DFT results

The (110) surface of VSnS4 (Imma) (9.8 Å film) was studied in DFT (r2SCAN) (remark: doubtful), where its spin polarisation in the vicinity of the Fermi level equals 42.28 %. the manganese vanadium oxide Mn₂V₃O₈ (C2/m) was studied in DFT (PBEsol), where its spin polarisation in the vicinity of the Fermi level equals 39.92 % and its largest on-site spin moment equals 3.853 μB. Within r²SCAN+rVV10, Mn substituting for Pd (MnPd) in PdAl₂ intermetallic (Fm-3m) (substitution level 1/16) is found to have a spin polarisation in the vicinity of the Fermi level of -5.98 % and a largest on-site spin moment of 3.329 μB. Cu substituting for Fe in FeNiSnO4 (Imma) (1 in 4) was studied in r²SCAN+rVV10, where its spin polarisation in the vicinity of the Fermi level equals -61.28 %, its total magnetic moment per cell equals 5.016 μB and its largest on-site spin moment equals 3.553 μB. the niobium cobalt telluride NbCo₂Te₃ (P2₁/m) was studied in hybrid DFT (HSE06) (remark: doubtful: differences from other cells or methods may come from unequal k-meshes, smearings or other settings), where its spin polarisation in the vicinity of the Fermi level equals -18.17 %. Within hybrid DFT (HSE06), the (101) face of Sc₃RhCo₂ intermetallic (P4/mmm) (slab thickness = 11.8 Å) is found to have a spin polarisation in the vicinity of the Fermi level of 20.65 % and a largest on-site spin moment of 1.889 μB. Within DFT (PBEsol), the (111) face of plutonium germanide PuGe₃ (Pm-3m) (slab thickness = 4.8 Å) (remark: not the ground state) is found to have a spin polarisation in the vicinity of the Fermi level of 75.40 % and a largest on-site spin moment of 4.981 μB. Within DFT (r2SCAN), Zn substituting for Ni (ZnNi) in nickel aluminum oxide NiAl₂O₄ (I4₁/amd) (substitution level 1/4) is found to have a spin polarisation in the vicinity of the Fermi level of -100 % and a total magnetic moment per cell of 6 μB. The (100) face of Ni₃Cu intermetallic (Imm2) (slab thickness = 3.7 Å) was studied in DFT (PBEsol) (remark: doubtful), where its spin polarisation in the vicinity of the Fermi level equals -67.40 %. ScPdNi2 (P4/mmm) was studied in DFT (PBEsol) (remark: doubtful: the average over energy may be far from the value at the Fermi level itself, and can even change the other way), where its spin polarisation in the vicinity of the Fermi level equals -22.99 %. The (101) face of Mg₄FeRh₅ intermetallic (P4/mmm) (slab thickness = 12.0 Å) was studied in DFT (PBEsol) (remark: doubtful), where its spin polarisation in the vicinity of the Fermi level equals 8.17 %. Ge substituting for V in B2 VRu (Pm-3m) (25% Ge) was studied in DFT (r2SCAN), where its spin polarisation in the vicinity of the Fermi level equals 71.73 %, its total magnetic moment per cell equals 2.691 μB and its largest on-site spin moment equals 1.079 μB. Within r²SCAN+D3(BJ), the neutral vanadium self-interstitial in BrCl₅Rb₂V (I4mm) (36-atom simulation cell) is found to have a spin polarisation in the vicinity of the Fermi level of 99.86 % and a total magnetic moment per cell of 9 μB. Within DFT (r2SCAN), a neutral Ba-site vacancy (VBa) in barium manganese rhodium phosphide BaMnRhP₂ (I-4m2) (25-atom simulation cell) (remark: doubtful) is found to have a spin polarisation in the vicinity of the Fermi level of -10.75 %, a total magnetic moment per cell of 7.402 μB and a largest on-site spin moment of 2.238 μB. Within DFT (PBEsol), a sheet of Hf2VTe6 (C2/m) (2 layers) is found to have a spin polarisation in the vicinity of the Fermi level of 70.34 % and a largest on-site spin moment of 1.520 μB. Within GAM, Mn substituting for In (MnIn) (11-fold site) in Ni₂In₃ intermetallic (P-3m1) (substitution level 1/18) is found to have a spin polarisation in the vicinity of the Fermi level of -0.95 %, a total magnetic moment per cell of 4.438 μB and a largest on-site spin moment of 4.071 μB. Within DFT (r2SCAN), the strontium iron gallium oxide Sr₃Fe₂GaO₉ (P-3m1) (remark: doubtful) is found to have a spin polarisation in the vicinity of the Fermi level of 58.90 %. Within DFT (PBEsol), a neutral Al-site vacancy (VAl) (11-fold site) in Mn₂Al₅ intermetallic (R-3m) (28-atom simulation cell) (remark: doubtful) is found to have a spin polarisation in the vicinity of the Fermi level of -9.41 %, a total magnetic moment per cell of 0.985 μB and a largest on-site spin moment of 0.243 μB. Neutral Rh on the As site (RhAs) in ordered RhNiAs₀.₅P₀.₅ (P4mm) (24-atom simulation cell) was studied in AM05, where its spin polarisation in the vicinity of the Fermi level equals -5.10 %, its total magnetic moment per cell equals 1.969 μB and its largest on-site spin moment equals 0.671 μB. A neutral Ti-site vacancy (VTi) (next to 2 C and 4 N) in CCrN₄Ti₄ (C2/m) (30-atom simulation cell) was studied in DFT (PBEsol) (remark: not the ground state), where its spin polarisation in the vicinity of the Fermi level equals -6.34 %, its total magnetic moment per cell equals 5.349 μB and its largest on-site spin moment equals 1.891 μB. A neutral Fe-site vacancy (VFe) in thallium iron sulfide TlFeS₂ (C2/m) (32-atom simulation cell) was studied in r²SCAN+rVV10, where its spin polarisation in the vicinity of the Fermi level equals 87.27 %, its total magnetic moment per cell equals 20 μB and its largest on-site spin moment equals 2.927 μB. Within DFT (r2SCAN), Pb substituting for Mg (PbMg) in antiperovskite CCo₃Mg (substitution level 1/8) is found to have a spin polarisation in the vicinity of the Fermi level of -25.89 % and a largest on-site spin moment of 1.096 μB. Within DFT (PBEsol), As substituting for Si in SmCuSi (P63/mmc) (1 in 8) (remark: doubtful) is found to have a spin polarisation in the vicinity of the Fermi level of 82.86 % and a total magnetic moment per cell of 43.89 μB. Within HSEsol, a (100) film of RuRh8 (about 8 Å thick ({110} on the underlying cubic axes), with Co for the outermost Rh) is found to have a spin polarisation in the vicinity of the Fermi level of -19.48 % and a largest on-site spin moment of 2.464 μB. Within DFT (PBEsol), the (110) face of Zr₂MnRh intermetallic (P4/mmm) (slab thickness = 9.0 Å) is found to have a spin polarisation in the vicinity of the Fermi level of -46.76 % and a largest on-site spin moment of 2.347 μB. VAu3 (Pm-3m) was studied in HSEsol, where its spin polarisation in the vicinity of the Fermi level equals 7.73 % and its largest on-site spin moment equals 2.739 μB. Within DFT-LDA, CrS₆Sb₂ (P-1) (remark: doubtful: the average over energy may be far from the value at the Fermi level itself, and can even change the other way) is found to have a spin polarisation in the vicinity of the Fermi level of -2.38 %. Within DFT (r2SCAN), Co substituting for Cu (CoCu) in copper gallium oxide Cu₆GaO₈ (I4/mmm) (substitution level 1/12) (remark: doubtful: the run may have ended in a false, metastable or unconverged electronic or spin state) is found to have a spin polarisation in the vicinity of the Fermi level of 19.86 % and a total magnetic moment per cell of 2.37 μB. A (001)-oriented slab of Co₂Pt intermetallic (thickness ≈ 11 Å, Fe substituted for the outermost Co) was studied in DFT (PBEsol) (remark: doubtful), where its spin polarisation in the vicinity of the Fermi level equals -68.74 %. Within DFT (PBEsol), the (010) face of FeNi₅ intermetallic (Cmmm) (slab thickness = 15.6 Å) (remark: doubtful) is found to have a spin polarisation in the vicinity of the Fermi level of -72.16 %. Within DFT (r2SCAN), RhCo₄Ga₅ intermetallic (P4/mmm) (remark: doubtful) is found to have a spin polarisation in the vicinity of the Fermi level of 31.04 %, a G_VRH of 77.18 GPa, a VRH Young's modulus of 203.7 GPa, an elastic stiffness coefficient c11 of 260.6 GPa, an elastic stiffness coefficient c12 of 149.1 GPa and an elastic stiffness coefficient c13 of 163.1 GPa. Within DFT-LDA, the cerium rhodium germanide CeRh₂Ge₂ (I4/mmm) (remark: doubtful) is found to have a spin polarisation in the vicinity of the Fermi level of 49.69 % and a largest on-site spin moment of 0.489 μB. As measured, it has an ordered moment of 2.15 μB (for Ce).